DFT results

1. Sn4AgPt2 in No. 166, neutral interstitial O (O_{i}), 28-atom simulation cell: r2SCAN meta-GGA density of states within about 0.4 eV of the Fermi level 0.300 states/eV per atom
2. Ni2Co6PtIr in No. 6: DFT (PBEsol) density of states within about 0.4 eV of the Fermi level 1.193 states/eV per atom, spin polarisation near the Fermi level -53.43 %, shear modulus (Hill average) 125.0 GPa, Young's modulus (Hill average) 321.6 GPa, highest zone-centre vibration of the computed cell 281.8 cm⁻¹, largest spin moment on one atom 1.819 μB
3. ThIr2Ge2 in P4/nmm: HSE06 hybrid DFT density of states within about 0.4 eV of the Fermi level 0.384 states/eV per atom
4. Cu4AgCa in No. 216, Hf dopant on a Ca site (Hf_{Ca}), 1 out of 4: DFT-LDA density of states within about 0.4 eV of the Fermi level 0.462 states/eV per atom
5. Al5PtCo2Ru2 in No. 99, neutral missing Al atom (v_{Al}) (site 2 of 5), 40-atom simulation cell: r²SCAN+rVV10 density of states within about 0.4 eV of the Fermi level 0.518 states/eV per atom, spin polarisation near the Fermi level -3.66 %, largest spin moment on one atom 0.513 μB
6. SnGa5Ba5 in No. 187, Si dopant on a Ga site (Si_{Ga}) (3-fold site), 1 out of 20: DFT (PBEsol) density of states within about 0.4 eV of the Fermi level 0.410 states/eV per atom
7. Cu2La2O5 in No. 12: WC density of states within about 0.4 eV of the Fermi level 0.234 states/eV per atom
8. HgCu2GeSe2Te2 in No. 5, Tl dopant on a Hg site (Tl_{Hg}), 1 out of 4: DFT (PBEsol) density of states within about 0.4 eV of the Fermi level 0.150 states/eV per atom
9. CuMgAs in No. 156, neutral missing Cu atom (v_{Cu}) (10-fold site), 54-atom simulation cell: r²SCAN+rVV10 (remark: doubtful: the average over energy may be far from the value at the Fermi level itself, and can even change the other way) density of states within about 0.4 eV of the Fermi level 0.069 states/eV per atom
10. Sn2In5 in No. 12, neutral missing In atom (v_{In}) (site 1 of 3), 28-atom simulation cell: HSE06 hybrid DFT density of states within about 0.4 eV of the Fermi level 0.421 states/eV per atom
11. Pt3S2Se2Te2 in No. 156, As dopant on a Se site (As_{Se}) (site 1 of 2), 1 out of 8: rev-vdW-DF2 density of states within about 0.4 eV of the Fermi level 0.316 states/eV per atom
12. full-Heusler SnNi2Hf: DFT-LDA density of states within about 0.4 eV of the Fermi level 0.524 states/eV per atom
13. Ba4PdZn3 in Pmm2, neutral Zn vacancy (site 1 of 3), 32-atom cell: WC density of states within about 0.4 eV of the Fermi level 0.804 states/eV per atom
14. Cu9AgAl2Ni3 in No. 8: DFT-LDA density of states within about 0.4 eV of the Fermi level 0.490 states/eV per atom
15. HfPt6Cu in P4/mmm, Ni substituting for Cu, 1 in 4: DFT (PBEsol) density of states within about 0.4 eV of the Fermi level 0.844 states/eV per atom, spin polarisation near the Fermi level -5.55 %, largest spin moment on one atom 0.616 μB
16. W2TiMoSe8 in Cm: r²SCAN+D3(BJ) density of states within about 0.4 eV of the Fermi level 0.288 states/eV per atom
17. NpOSe in No. 129, neutral missing Se atom (v_{Se}), 24-atom simulation cell: DFT (PBEsol) (remark: doubtful) density of states within about 0.4 eV of the Fermi level 1.776 states/eV per atom, spin polarisation near the Fermi level 99.74 %
18. BiPd6Ti in No. 123, neutral missing Bi atom (v_{Bi}), 32-atom simulation cell: WC density of states within about 0.4 eV of the Fermi level 0.554 states/eV per atom
19. niobium(II) oxide (NbO) in No. 221, Mg dopant on a Nb site (Mg_{Nb}), 1 out of 12: HSE06 hybrid DFT density of states within about 0.4 eV of the Fermi level 0.228 states/eV per atom
20. Nb2ZrSnS8 in No. 156, neutral S-on-Sn antisite defect (S_{Sn}), 48-atom simulation cell: HSE06+D3(BJ) density of states within about 0.4 eV of the Fermi level 0.289 states/eV per atom
21. TiPdZn2 in F-43m, Cu substituting for Pd, 1 in 8: r²SCAN+SOC density of states within about 0.4 eV of the Fermi level 0.410 states/eV per atom
22. NiAs-type nickel polonide, neutral Po interstitial (Po_{i}), 32-atom simulation cell: AM05 density of states within about 0.4 eV of the Fermi level 0.676 states/eV per atom
23. D019 WCo3 in P63/mmc, Sn substituting for W, 1 in 6: DFT (PBEsol) density of states within about 0.4 eV of the Fermi level 0.965 states/eV per atom, spin polarisation near the Fermi level -2.13 %
24. titanium disilicide (TiSi2) in No. 15, Hf dopant on a Ti site (Hf_{Ti}), 1 out of 10: HSE06 hybrid DFT density of states within about 0.4 eV of the Fermi level 0.213 states/eV per atom